First-principles data

Calculations on rhombohedral Cl2 N2 Nb1 Sb1 (space group R3m) (under +6.75% shear between [1-100] and [0001]) with PBE+D3(BJ) yield an energy relative to the unstrained cell of 3.058 meV/atom and a shear stress of 0.879 GPa.
Calculations on trigonal Cd5 S3 Se3 Zn1 (space group P3m1) ((0001)-plane biaxial strain: +1%, cell clamped out of plane) with Stillinger-Weber (force field) yield an energy relative to the unstrained cell of 2.384 meV/atom and a mean in-plane stress, positive in tension of 1.487 GPa.
With SevenNet-l3i5 (machine-learned potential), we obtain for PtNi3Ge2Si2 (space group P4mm) (-1% biaxial strain in the (001) plane) an energy relative to the unstrained cell of 1.298 meV/atom and a mean in-plane stress, positive in tension of -1.564 GPa.
Calculations on trigonal ordered In0.75Ga0.25N (space group P3m1) ((0001) biaxial strain, ε = +1%) with GFN1-xTB (tight binding) yield an energy relative to the unstrained cell of 1.410 meV/atom and a mean in-plane stress, positive in tension of 1.384 GPa.
With PET-OMAD-S (machine-learned potential), we obtain for a 2D sheet of Al2 Cl1 N1 (both in-plane lattice constants changed by +0.75%) an energy relative to the unstrained cell of 0.710 meV/atom and a mean in-plane stress, positive in tension of 0.400 N/m.
With PBEsol, we obtain for hexagonal Br2 I1 Tl3 (space group P-6m2) (+1% strain applied along the [0001] axis) an energy relative to the unstrained cell of 0.197 meV/atom and a uniaxial stress, positive in tension of 0.161 GPa.
With PET-OMat-S (machine-learned potential), we obtain for trigonal C2 Si1 Ti1 (space group P3m1) ((0001) biaxial strain, ε = -1.5%) an energy relative to the unstrained cell of 5.979 meV/atom and a mean in-plane stress, positive in tension of -5.405 GPa.
With PBE, we obtain for monoclinic aluminium niobate ((001) biaxial strain, ε = -3%) an energy relative to the unstrained cell of 26.05 meV/atom and a mean in-plane stress, positive in tension of -11.91 GPa.
Calculations on Pb4SnSe5 (space group I4/mmm) (+1.2% biaxial strain in the (001) plane) with PBEsol yield an energy relative to the unstrained cell of 3.477 meV/atom and a mean in-plane stress, positive in tension of 1.645 GPa.
Calculations on PtNiS2 (space group Pmmm) (+3% biaxial strain in the (001) plane, other dimensions held) with SevenNet-l3i5 (machine-learned potential) yield an energy relative to the unstrained cell of 20.15 meV/atom and a mean in-plane stress, positive in tension of 5.802 GPa.
With PBE+D3(BJ), we obtain for wurtzite indium(III) antimonide (under +2.25% shear between [1-100] and [11-20]) an energy relative to the unstrained cell of 0.961 meV/atom and a shear stress of 0.406 GPa.
Calculations on tetragonal ordered W0.5Mo0.5O3 (space group P4mm) ((001) biaxial strain, ε = -2.4%) with PBEsol yield an energy relative to the unstrained cell of 21.18 meV/atom and a mean in-plane stress, positive in tension of -9.598 GPa.
Calculations on CdZnSSe (space group Cm) (+1.5% biaxial strain in the (010) plane) with Stillinger-Weber (force field) yield an energy relative to the unstrained cell of 4.247 meV/atom and a mean in-plane stress, positive in tension of 1.898 GPa.
Calculations on trigonal Al2 N1 P1 (space group P3m1) ((10-10)-plane biaxial strain: +2.4%, cell clamped out of plane) with LDA yield an energy relative to the unstrained cell of 14.51 meV/atom and a mean in-plane stress, positive in tension of 6.338 GPa.
Calculations on rhombohedral ordered InP0.5As0.5 (space group R3m) ((0001) biaxial strain, ε = -1.2%) with PBE yield an energy relative to the unstrained cell of 2.973 meV/atom and a mean in-plane stress, positive in tension of -1.444 GPa.
Calculations on β′-AgZn (space group Pm-3m) (+0.5% uniaxial strain along [111]) with PET-OMAD-S (machine-learned potential) yield an energy relative to the unstrained cell of 0.178 meV/atom and a uniaxial stress, positive in tension of 0.753 GPa.
With CHGNet 0.3.0 (machine-learned potential), we obtain for cubic Ag-Zn compound Ag5Zn8 (space group I-43m) (+3% strain applied along the [111] axis) an energy relative to the unstrained cell of 1.528 meV/atom and a uniaxial stress, positive in tension of 0.946 GPa.
With rigid-ion Morse (force field), we obtain for monoclinic ordered Sn0.25Si0.75O2 (space group C2/m) ((010) biaxial strain, ε = +1%) an energy relative to the unstrained cell of 2.471 meV/atom and a mean in-plane stress, positive in tension of 4.233 GPa.
With PET-OMat-S (machine-learned potential), we obtain for orthorhombic Ge1 Mo1 Si7 W3 (space group Amm2) ((010) biaxial strain, ε = +3%) an energy relative to the unstrained cell of 29.49 meV/atom and a mean in-plane stress, positive in tension of 10.83 GPa.
Calculations on monoclinic ordered W0.75Mo0.25Si2 (space group C2/m) ((010) biaxial strain, ε = -3%) with PET-OMat-S (machine-learned potential) yield an energy relative to the unstrained cell of 44.83 meV/atom and a mean in-plane stress, positive in tension of -18.91 GPa.
Calculations on monoclinic Ge1 Mg2 O6 Sn1 (space group Cc) ((100) biaxial strain, ε = +1.5%) with MACE-MPA-0 (machine-learned potential) yield an energy relative to the unstrained cell of 2.609 meV/atom and a mean in-plane stress, positive in tension of 2.051 GPa.
Calculations on a 2D sheet of S1 Se1 W1 (+1% uniaxial strain along the shortest lattice vector) with PET-OMat-S+D3(BJ) (machine-learned potential) yield an energy relative to the unstrained cell of 1.113 meV/atom and a uniaxial stress, positive in tension of 1.179 N/m.
With PBE, we obtain for monoclinic Cs2 F4 I2 Pd1 (space group C2/m) (-1% strain applied along the [010] axis) an energy relative to the unstrained cell of 0.235 meV/atom and a uniaxial stress, positive in tension of -0.202 GPa.
With rigid-ion Morse (force field), we obtain for GeSiO4 (space group C2) (-3% biaxial strain in the (001) plane) an energy relative to the unstrained cell of 7.919 meV/atom and a mean in-plane stress, positive in tension of -1.947 GPa.
With SevenNet-l3i5 (machine-learned potential), we obtain for hexagonal molybdenum chromium boride (MoCrB4) (space group P6/mmm) (+2.25% strain along [1-100], no Poisson relaxation) an energy relative to the unstrained cell of 6.634 meV/atom and a uniaxial stress, positive in tension of 11.12 GPa.
With LDA, we obtain for 2H-tungsten(IV) selenide ((0001)-plane biaxial strain: +3%, cell clamped out of plane) an energy relative to the unstrained cell of 25.14 meV/atom and a mean in-plane stress, positive in tension of 6.718 GPa.
Calculations on cubic cuprous sulfide (space group Pn-3m) ((001) biaxial strain, ε = +1.5%) with r2SCAN yield an energy relative to the unstrained cell of 0.205 meV/atom and a mean in-plane stress, positive in tension of 0.119 GPa.
With GFN1-xTB (tight binding), we obtain for trigonal C1 N2 Ti2 V1 (space group P-3m1) (+1.6% strain applied along the [0001] axis) an energy relative to the unstrained cell of 2.263 meV/atom and a uniaxial stress, positive in tension of 4.705 GPa.
Calculations on TiVSi2 (space group Pmm2) (-1.2% biaxial strain in the (010) plane) with MACE-MPA-0 (machine-learned potential) yield an energy relative to the unstrained cell of 1.932 meV/atom and a mean in-plane stress, positive in tension of -1.875 GPa.
With PBEsol, we obtain for monoclinic copper indium aluminum oxide (Cu2InAlO4) (space group C2/m) (+1% strain along [100], no Poisson relaxation) an energy relative to the unstrained cell of 1.141 meV/atom.
With MACE-MPA-0+D3(BJ) (machine-learned potential), we obtain for monoclinic ordered Sb2S1.5Te1.5 (space group C2/m) ((100) biaxial strain, ε = -1.5%) an energy relative to the unstrained cell of 2.339 meV/atom and a mean in-plane stress, positive in tension of -0.885 GPa.
With PET-MAD-S 1.6 (machine-learned potential), we obtain for galena (PbS) (space group Fm-3m) (+0.8% uniaxial strain along [001]) an energy relative to the unstrained cell of 0.624 meV/atom and a uniaxial stress, positive in tension of 0.939 GPa.